ZrTi2N3 in I4/mmm, neutral missing Ti atom (VTi), 30-atom cell, from the pure elements by SevenNet-l3i5 (machine-learned potential) → ΔEf 2.99 eV